ScSbSe$_3$, 2D slab | DFT (LDA) (remark: without LO-TO splitting) | highest phonon wavenumber at q = 0 (without LO–TO splitting) 283 cm⁻¹
CsRbMnCl4Br2 [I-4m2], on the lattice of CsKMnCl4Br2 | DFT (r2SCAN) | computed band gap 0.80 eV
CuSn$_2$Sb$_3$ [Cm], +0.5% biaxial strain in the (001) plane | DFT (r2SCAN) | distance from copper to the furthest atom in its first coordination sphere 2.571 Å | ε$_{zz}$ (z normal to the (001) plane) -0.307 %
MgCdSe$_2$ [R3m] | DFT (r2SCAN) | compression modulus 51 GPa
W$_4$NbMo$_5$ [P4/mmm] | DFT (r2SCAN) | formation enthalpy -0.04 eV/atom
ScBi$_3$Ru$_2$O$_9$ [C2/m] | DFT (r2SCAN) | shortest bond length from Bi to its first coordination sphere 2.277 Å | distance from bismuth to the furthest atom in its first coordination sphere 3.090 Å
CoPt$_7$ [Fm-3m] | SevenNet-0 (machine-learned potential) | G$_{Hill}$ 49.31 GPa | Hill-averaged Young's modulus 138.3 GPa | C11 269.7 GPa | C12 218.5 GPa | C44 76.32 GPa | Poisson's ratio (Voigt–Reuss–Hill average) 0.402
Sn4SSe3 [C2/m] | DFT (r2SCAN) | shortest bond length from Sn to its first coordination sphere 2.930 Å | distance from tin to the furthest atom in its first coordination sphere 3.010 Å
Co2CuSn [Fm-3m] | DFT (PBEsol) (remark: without LO-TO splitting) | highest phonon wavenumber at q = 0 (without LO–TO splitting) 253 cm⁻¹
SbPbF$_7$ [P-1], at 1 GPa | r2SCAN+rVV10 | unit-cell edge length a 4.651 Å | lattice parameter b 7.311 Å | unit-cell edge length c 7.489 Å | ρ 6.462 g/cm³ | mean distance to the closest neighbouring atom 1.979 Å | shortest bond length from Sb to its first coordination sphere 1.882 Å
InGa$_2$Sc$_3$N$_6$ [Amm2], +2% biaxial strain in the (001) plane | DFT (PBEsol) (remark: doubtful: the gap is so narrow that the bands may be inverted) | hole eff. mass (directional harmonic avg.) 0.124 m₀
AgAl$_3$Bi$_2$Se$_2$ [P-4m2] | DFT (LDA) | cell volume per atom 27.1 Å³ per atom
Ru2CuAl3 [P4/mmm] | optB88-vdW | cell volume per atom 13.7 Å³ per atom
TiCo7 [P-6m2], +0.75% biaxial strain in the (0001) plane | DFT (r2SCAN) (remark: doubtful) | cell volume per atom 11.2 Å³ per atom
Sb2Se2Te [R-3m], -1% uniaxial strain along [11-20] | TASK | computed band gap 0.88 eV
C17Fe5PtO16 [P-1] | rVV10 (remark: without LO-TO splitting) | highest phonon wavenumber at q = 0 (without LO–TO splitting) 2052 cm⁻¹